Computed values

CuLi₂₄P₄Zn₇ (0001) surface in P3m1 by DFT (r2SCAN) (remark: on the first side of (0001), with the saddle 0.09 eV below the gas) => barrier to splitting gaseous N2 in r2SCAN 0.00 eV
AlGaTe₂ in Cm by r²SCAN+rVV10 => static permittivity that screens a point charge 9.3
BiF₅ in Cmc2₁ by HSE06+D3 => net magnetic moment 0.0 μB per atom
Hf₃O₂₄RaV₈ in P1̄ by r²SCAN+U => shear modulus 38 GPa, Young's modulus 92 GPa
NY in P6₃/mmc by DFT (r2SCAN) => formation energy -1.9 eV per atom [observed: NY (fcc, Fm-3m): formation enthalpy = -71.5 kcal/mol (298 K)]
Ca₃CdO₄ in Pm3̄m by DFT (r2SCAN) => density 4.54 g/cm³, energy above competing phases 2 meV/atom, cohesive energy 5.07 eV/atom
BiIn₃Rh₆S₄ in C2/c, without spin polarization by hybrid DFT (HSE06) => formation energy -0.7 eV per atom
FeGaRh₂ in I4/mmm by DFT (r2SCAN) => net magnetic moment 1.1 μB per atom